Calculations on hexagonal beryllium nitride (temperature: 300, bands: hse06, carriers: electrons, doping: 19) with AMSET without the carriers' screening of phonons (r2SCAN's bands fitted to HSE06's, with spin-orbit coupling) yield a Seebeck coefficient calculated with AMSET at 300 K and an electron concentration of 10¹⁹ cm⁻³ of -228 μV/K, an AMSET power factor at 300 K and optimal electron doping of 18.6 μW/(cm K²), an AMSET power factor at 300 K and optimal electron doping along the most favourable axis of 26.1 μW/(cm K²), an AMSET peak σS² along the most favourable axis divided by σS² along the least favourable axis at equal n-type doping and 300 K of 1.8 and a maximum n-type thermoelectric figure of merit at 300 K for an assumed κL of 0.52.
With AMSET (r2SCAN's bands fitted to HSE06's, with spin-orbit coupling), we obtain for Ge₃O₃N₂ (space group Cmc2₁) (temperature: 300, bands: hse06, carriers: electrons, doping: 19) a Seebeck coefficient calculated with AMSET at 300 K and an electron concentration of 10¹⁹ cm⁻³ of -161 μV/K, an AMSET power factor at 300 K and optimal electron doping of 3.6 μW/(cm K²), an AMSET power factor at 300 K and optimal electron doping along the most favourable axis of 3.8 μW/(cm K²), an AMSET peak σS² along the most favourable axis divided by σS² along the least favourable axis at equal n-type doping and 300 K of 1.2 and a maximum n-type thermoelectric figure of merit at 300 K for an assumed κL of 0.10.